Simulation summary

r²SCAN run on amorphous oxide with a metal composition of In:Ga:Zn = 3:2:1, O atom (bonded to 2 In and 1 Ga; 2.96 Å from the defect) at interstitial H (charge -1; as H on metal; nearest metals In at 1.9 Å, In at 2.2 Å, In at 2.7 Å, In at 2.8 Å and Ga at 2.9 Å) (remark: such values missed their lab check; a learned potential made the glass; usually not the lowest form at this charge) finished: quadrupole coupling C_Q of ¹⁷O = 4.90 MHz, field-gradient asymmetry η = 0.62
r²SCAN run on nickel monosilicide (NiSi) [Pnma, #62], pair of Al atoms, each substituting for Si,, MnP-type structure, 96-site supercell, pair separation 3.28 Å, lattice-site separation 3.33 Å, 2 shared host neighbors finished: change in the relaxation volume on pairing = 0.1 Å³, largest displacement of a host atom = 0.15 Å, Bader charge of Al (the lower of its 2 distinct values) = 1.91 e, Bader charge of Al (the higher of its 2 distinct values) = 1.92 e, shortest Al-Ni distance (the lower of its 2 distinct values) = 2.36 Å, shortest Al-Ni distance (the higher of its 2 distinct values) = 2.37 Å
r²SCAN ΔSCF on r²SCAN+rVV10 geometries run on hydroxylated (001) surface of anatase TiO₂ with 4.7 terminal OH groups per nm², N atom (bonded to 2 C and Hf; one of 2 alike) of intact adsorbed Hf(NMe2)4, adsorbate coverage of 0.78 per nm² (remark: its lab check passed, but had no case like this; the real surface's full reconstruction is left out; at best metastable, as a reacted form is lower) finished: core-level N 1s binding energy (from the vacuum level of the adsorbate-free surface, calibrated to one measured line) = 402.93 eV
PBEsol run on β-Si₃N₄(0001) with NH₂ and NH coverages of 6.0 and 6.0 nm⁻², band of the rock of NH2 bonded to Si (5 modes per cell) at the reacting site before the step Mo(CO)6 → Mo(CO)5* + CO, lateral cell size 1.5 nm² (remark: not checked against measurements) finished: infrared intensity (per cell, field normal to the surface) = 5.0 km/mol
r²SCAN ΔSCF on HSE06 geometries run on (001)Si/SiO₂ structure, Si atom (bonded to 3 Si at 2.31 to 2.34 Å and 1 In at 2.52 Å; bonded to the added In; 5.2 Å into the Si from the interface) at In on Si's site with added H (charge 0; 3.2 Å into the Si from the interface) in a stack (remark: atoms' shifts narrowly missed their lab check; one small model of the interface; the frozen core made Si's shifts 12% too large in test molecules) finished: core-level Si 2p binding-energy shift (relative to the mean line inside the Si without the defect) = -0.41 eV
HSE06 ΔSCF run on SiO2 on Si0.5Ge0.5(001) strained to Si, Si atom (bonded to 1 O at 1.66 Å, 2 Si at 2.36 to 2.61 Å and 1 Ge at 2.40 Å; 1.4 Å from the defect's centre; 0.8 Å into the Si0.5Ge0.5 from the interface) at an O vacancy (charge 0; 0.4 Å into the Si0.5Ge0.5 from the interface) in a stack (remark: atoms' shifts narrowly missed their lab check; one small model of the interface; the alloy is an ordered stand-in; the frozen core made Si's shifts 12% too large in test molecules) finished: core-level Si 2p binding-energy shift (relative to the same atom without the defect) = -0.61 eV
G0W0@ωB97X-D3(BJ)//ωB97X-D3(BJ) run on gaseous CrOF4, name: tetrafluorooxochromium (remark: not checked against measurements) finished: binding energy of occupied level 1 (counted from the highest, with levels of like energy grouped) = 14.4 eV, binding energy of occupied level 2 (counted from the highest, with levels of like energy grouped) = 14.8 eV, binding energy of occupied level 3 (counted from the highest, with levels of like energy grouped) = 15.3 eV, binding energy of occupied level 4 (counted from the highest, with levels of like energy grouped) = 16.4 eV, binding energy of occupied level 5 (counted from the highest, with levels of like energy grouped) = 17.0 eV, binding energy of occupied level 6 (counted from the highest, with levels of like energy grouped) = 17.9 eV
r²SCAN + Landauer transport run on Mn substituting for Co at the Σ5 (310)[001] symmetric tilt grain boundary in fluorite CoSi2, 1.12 solute atoms per nm² (remark: this method missed its lab check on pure metals' clean boundaries; a lower structure may exist; what a magnetic solute adds depends strongly on the functional; may not be converged) finished: specific resistance added to the clean boundary's = 0.090 fΩ m², specific resistance = 2.45 fΩ m², mean electron reflection probability = 66.1 %, Landauer conductance per area = 0.2701 ×10¹⁵ S/m²
transition-state theory on r²SCAN+rVV10 run on amorphous As₂Se₃ network, reaction As-As + HF → As-F + H-As of one molecule with one As-As bond, one bond, 2.55 Å, low-TS site, attacked As: 2 Se, 1 As, leaving As: 2 Se, 1 As, at 101° and 103° to the bond (remark: not checked against measurements; a learned potential made the glass; other bonds change too; may be several orders of magnitude too high; the highest of 3 saddles; no tunnelling or back reaction) finished: log10 of the rate constant in s⁻¹ (once the molecule is beside the bond, 25 °C) = -7.6, log10 of the rate per bond in s⁻¹ (in equilibrium with the gas at 1 bar, 25 °C) = -7.6
r²SCAN with a full core hole run on a-In-Ga-O (cation ratio In:Ga = 1:5), O atom (neighbours Ga at 1.89 Å (which has 4 O), Ga at 1.95 Å (5 O), Ga at 2.13 Å (5 O), In at 2.64 Å (6 O); 1.8 Å from the defect) at an O vacancy (charge +2; the missing O was bonded to 3 Ga; nearest metals Ga at 1.9 Å, Ga at 1.9 Å, Ga at 2.0 Å, Ga at 3.5 Å and Ga at 3.6 Å), 1 eV broadening, energies calibrated against the measured ZnO peak (remark: not checked against measurements; a learned potential made the glass) finished: peak cross-section of the O K-edge absorption (1st of 3 peaks) = 1.60 Mb, peak cross-section of the O K-edge absorption (2nd of 3 peaks) = 0.78 Mb, peak cross-section of the O K-edge absorption (3rd of 3 peaks) = 0.36 Mb
PBEsol run on zircon-type hafnium silicate, Ru hopping between interstitial positions, path: the lowest for long-range travel along one line, charge +1 (remark: a change of spin could lower the barrier; the supercell may bias an open shell's anisotropy; not checked against measurements) finished: lowest principal value of the saddle's elastic dipole less the ground state's orientation average (positive if it expands the crystal) = -2.5 eV, middle principal value of the saddle's elastic dipole less the ground state's orientation average (positive if it expands the crystal) = 2.5 eV, highest principal value of the saddle's elastic dipole less the ground state's orientation average (positive if it expands the crystal) = 3.1 eV
HSE06 on r²SCAN geometries run on amorphous oxide with a metal composition of In:Ga:Zn = 1:3:2, O atom (neighbours Ga at 1.90 Å (which has 4 O), Zn at 2.10 Å (4 O), In at 2.22 Å (5 O), In at 2.26 Å (6 O); 2.76 Å from the defect) at an O vacancy (charge +2; the missing O was bonded to 2 In, 1 Ga and 1 Zn; nearest metals Zn at 2.2 Å, In at 2.3 Å, In at 2.3 Å, Ga at 2.9 Å and Ga at 3.2 Å) (remark: such values missed their lab check; a learned potential made the glass) finished: quadrupole coupling C_Q of ¹⁷O = 3.84 MHz, field-gradient asymmetry η = 0.54
PBEsol ΔSCF on r²SCAN+rVV10 geometries run on Si(100)-(2×1) slab with one OH at the same end of every dimer in a row and one H at the opposite end, N atom (in a molecule with no bond to the surface; bonded to C and N; accepting an H bond from O) of intact adsorbed 1,2,4-triazole, adsorbate coverage of 0.85 per nm² (remark: the surface is metastable, as it has a lower form) finished: core-level N 1s binding energy (from the vacuum level of the adsorbate-free surface, calibrated to one measured line) = 404.75 eV
rev-vdW-DF2 run on Cu(CH3N(CH3)CH2C(CH3)O) adsorbed on Al/Cu-terminated η2-CuAl(001) (axes b < c < a) (remark: this method missed its lab check) finished: formation energy (against Cu(s), CH4(g), H2O(g), NH3(g) and H2(g)) = 3.29 eV
RPBE on r²SCAN geometries run on trimolybdenum silicide (Mo₃Si) [Pm3̄n, #223], Ag diffusing by the vacancy mechanism, replacing molybdenum, with a molybdenum-site vacancy as its partner (remark: the same calculation in r2SCAN missed its lab check; an upper bound) finished: activation energy of diffusion at a fixed vacancy concentration = 1.70 eV
r²SCAN run on amorphous oxide with a metal composition of In:Ga:Zn = 1:4:1, O atom (bonded to 2 Ga; 2.91 Å from the defect) at an O vacancy (charge 0; the missing O was bonded to 2 Ga and 1 Zn; nearest metals Ga at 1.5 Å, Ga at 1.6 Å, Zn at 2.7 Å, Ga at 3.0 Å and Ga at 3.5 Å) (remark: not checked against measurements; a learned potential made the glass; with the core hole its sign may differ) finished: initial-state O 1s binding-energy shift (relative to its element's mean in the defect-free film) = -0.28 eV, initial-state O 1s binding-energy shift (relative to the same atom without the defect) = 0.04 eV